Computed values

Rh3Au/Pd(111)
functional: VASP (RPBE)
mean d-band energy: -1.36 eV
minimum site-exchange energy with the second layer: -0.40 eV
OH adsorption energy relative to the scaling line: 0.03 eV
overpotential for O₂ reduction: 1.45 V

Pd3Ag/Pd(111) at −2% strain, 20 °C
functional: VASP (RPBE)
mean d-band energy: -1.59 eV
minimum site-exchange energy with the second layer: 0.20 eV
Ead of CO: -1.62 eV
adsorbed CO coverage: 0.50 ML

Pt/Ir(111) with an interlayer of Pd (110 °C)
functional: RPBE
mean d-band energy: -2.13 eV
minimum site-exchange energy with the second layer: 0.04 eV

Pd3Cu/Rh/Pt(111) (ε = +2%)
functional: VASP (RPBE)
mean d-band energy: -1.73 eV

+2% strained Rh(111) at 180 °C
functional: RPBE
mean d-band energy: -1.69 eV
minimum site-exchange energy with the second layer: 0.00 eV
Ead of CO: -1.63 eV

Pt on Re(0001) at −2% strain and 285 °C
functional: VASP (RPBE)
mean d-band energy: -2.68 eV
minimum site-exchange energy with the second layer: 0.04 eV
Ead of CO: -0.873 eV
νM–CO (atop): 428 cm-1

Rh3Ag/Ir(111) at −1% strain
functional: RPBE
mean d-band energy: -1.75 eV
minimum site-exchange energy with the second layer: 0.25 eV
OH adsorption energy relative to the scaling line: 0.13 eV

Rh3Ru on Ir(111) with an applied strain of +2%
functional: RPBE
mean d-band energy: -1.75 eV
minimum site-exchange energy with the second layer: -0.35 eV
OH adsorption energy relative to the scaling line: -0.09 eV

Rh on Ru(0001) at +1.5% strain and 250 °C
functional: VASP (RPBE)
mean d-band energy: -1.83 eV
minimum site-exchange energy with the second layer: 0.40 eV
Ead of CO: -1.39 eV
stretching frequency ν(C–O) for top-site CO: 2028 cm-1

Pd/Ir(111) under −2% strain
functional: RPBE
mean d-band energy: -2.34 eV
minimum site-exchange energy with the second layer: 0.73 eV
OH adsorption energy relative to the scaling line: 0.07 eV

Os(0001) with a surface layer of Au3Ni (T = 400 °C, strain = +0.5%)
functional: our DFT code (PBE)
mean d-band energy: -3.82 eV
minimum site-exchange energy with the second layer: 1.25 eV
Ead of CO: -1.18 eV
νM–CO (atop): 462 cm-1
stretching frequency ν(C–O) for top-site CO: 2036 cm-1

Pd(111) with a surface layer of Pd3Au (T = 20 °C, strain = −2%)
functional: VASP (RPBE)
mean d-band energy: -1.61 eV
minimum site-exchange energy with the second layer: 0.42 eV
Ead of CO: -1.49 eV
adsorbed CO coverage: 0.50 ML

rhodium sandwich structure with Pd3Ir on top and Pt(111) as the substrate
functional: our DFT code (PBE)
mean d-band energy: -2.17 eV

Pt(111) with a surface layer of Pd3Au (T = 400 °C, strain = +1.5%)
functional: VASP (RPBE)
mean d-band energy: -1.58 eV
minimum site-exchange energy with the second layer: 0.06 eV
Ead of CO: -1.43 eV
νM–CO (atop): 440 cm-1

stack of Rh3Au on iridium on platinum (111) at 150 °C under a strain of −1%
functional: RPBE
mean d-band energy: -1.80 eV
minimum site-exchange energy with the second layer: 0.19 eV
Ead of CO: -1.56 eV

Rh(111) with a surface layer of Rh3Au (T = 200 °C, strain = +2%)
functional: our DFT code (PBE)
mean d-band energy: -1.80 eV
minimum site-exchange energy with the second layer: 0.93 eV
stretching frequency ν(C–O) for top-site CO: 2028 cm-1
desorption T: 547 K
adsorbed CO coverage: 0.50 ML